compound; symmetry; theory; result
Ag1 Mg5; R32, no. 155; r2SCAN; "plasma energy ħω_p 6.09 eV; RMS Fermi velocity 10.6 ×10⁵ m/s; λ × ρ0 15.2 ×10⁻¹⁶ Ω m²; lowest free-carrier plasma energy 5.78 eV; maximum plasma frequency 6.66 eV; product of bulk resistivity and mean free path (ρ0λ) along the optimal axis 13.2 ×10⁻¹⁶ Ω m²"
Ba2 Br1 Gd1 O3; P4/nmm, no. 129; r2SCAN shifted to the HSE06 gap; "photon energy at which the direct absorption coefficient reaches 1 μm⁻¹ 5.60 eV; theoretical absorption onset relative to the band gap 0.93 eV; photon energy at which the direct absorption coefficient reaches 10 μm⁻¹ 6.06 eV; direct absorption coefficient at 589 nm 0.00 per μm; theoretical maximum power conversion efficiency of a 0.5 μm thick solar cell from direct absorption 0.0 %"
La3 Sc5; Cmmm, no. 65; r2SCAN; "number of 5d electrons per lanthanum atom in filled states 2.9; centroid of the occupied La 5d PDOS (EF = 0) -1.00 eV; number of 4f electrons per lanthanum atom in filled states 0.1; centroid of the occupied La 4f PDOS (EF = 0) -0.40 eV; number of 3d electrons per scandium atom in filled states 1.7; centroid of the occupied Sc 3d PDOS (EF = 0) -0.71 eV"
Au5 Ru1 Zn6; Cmmm, no. 65; r2SCAN; "real part ε1 of the complex permittivity for 633 nm light -8.5; imaginary part of the dielectric function at 633 nm 15"
Mg1 Zn8; I4/mmm, no. 139; r2SCAN; "11 component of the elastic stiffness tensor in Voigt notation 89.4 GPa; 12 component of the elastic stiffness tensor in Voigt notation 86.0 GPa; 13 component of the elastic stiffness tensor in Voigt notation 60.8 GPa; 33 component of the elastic stiffness tensor in Voigt notation 120 GPa; 44 component of the elastic stiffness tensor in Voigt notation 11.5 GPa; 66 component of the elastic stiffness tensor in Voigt notation 33.1 GPa"
Mg1 Pd6 Pt1; Fm-3m, no. 225; r2SCAN; "11 component of the elastic stiffness tensor in Voigt notation 218 GPa; 12 component of the elastic stiffness tensor in Voigt notation 160 GPa; 44 component of the elastic stiffness tensor in Voigt notation 79.0 GPa"
Ag2PO4; Fddd; r2SCAN; "mean Bader atomic volume of silver 16.9 Å3; mean Bader atomic volume of phosphorus 2.9 Å3; mean Bader atomic volume of oxygen 13.3 Å3"
Co1 Cu3 Hf4; Pmm2, no. 25; r2SCAN; "partial DOS of Hf 5d states at EF per eV and Hf atom 0.95; partial DOS of Co 3d states at EF per eV and Co atom 0.38; partial DOS of Cu 3d states at EF per eV and Cu atom 0.13"